Calculated properties

2H-WSe2 (P63/mmc) with Ru on 4.17% of the W sites (6.7×10²⁰ cm⁻³), bulk layered crystal, periodic array of neutral dopants, at the undoped r2SCAN+rVV10 lattice, a competing form, site symmetry -6m2 by r2SCAN+rVV10 (remark: not checked against measurements) => ΔE relative to the preferred form with site symmetry mm2 0.26 eV, average distance from Ru to its nearest neighbors 2.497 Å, shift of Ru away from its nominal lattice site 0.00 Å, total magnetic moment per dopant 1.99 Bohr magnetons
O-doped GaAlAs$_2$ (P-4m2, 1.4×10²¹ cm⁻³, 6.25% of As sites substituted), ordered alloy, periodic array of neutral dopants, at the undoped r2SCAN lattice, a competing form, site symmetry m by r²SCAN (remark: not checked against measurements) => ΔE relative to the preferred form with site symmetry mm2 -0.02 eV, average distance from O to its nearest neighbors 2.445 Å, smallest interatomic separation between O and its nearest neighbors (NN) 1.744 Å, longest O nearest-neighbor bond length 3.258 Å, shift of O away from its nominal lattice site 0.83 Å, total magnetic moment per dopant 0.95 Bohr magnetons